Simulation summary

## Be$_3$ZnO$_4$ (space group Pmn2$_1$, orthorhombic)
DFT-HSE06 results
cell volume per atom: 7.9 Å3/atom

## CoNi$_2$KO$_6$ (space group Cm, monoclinic)
r2SCAN+rVV10 results
cell volume per atom: 12.6 Å3/atom

## Sr$_2$BC$_3$N$_3$ (space group Cm, monoclinic)
DFT-r2SCAN results
cell volume per atom: 16.8 Å3/atom

## sodium permanganate (NaMnO$_4$) (space group I4$_1$/a, tetragonal)
DFT-r2SCAN results
cell volume per atom: 12.9 Å3/atom

## CoOsO2Cl4 (space group C2/m)
DFT-r2SCAN results
cell volume per atom: 25.0 Å3/atom

## ZrV2O7 (space group P63/mmc)
DFT-r2SCAN results
cell volume per atom: 19.8 Å3/atom

## MgLiP (space group P$\bar{4}$3m, cubic)
LAK results
cell volume per atom: 18.2 Å3/atom

## CoCr$_3$Sb$_4$ (space group P6$_3$/mmc, hexagonal)
DFT-PBE results
cell volume per atom: 19.5 Å3/atom